Calculated properties

## 4H-carborundum, substitutional nickel on the silicon site (Ni_Si), 4H polytype, charge +1, spin 1/2, on the hexagonal site of Si, about Cs symmetry, nucleus: C with 3 Si at 1.90 to 1.91 Å and 1 Ni at 1.93 Å, 1.93 Å from the atom with the most spin
DD-PBE0 on HSE06 geometries results
isotropic ¹³C hyperfine coupling a: -1.51 MHz
axial ¹³C hyperfine coupling b (A∥ = a + 2b): -3.87 MHz
net spin on the atom (in its Voronoi cell): -0.003 electrons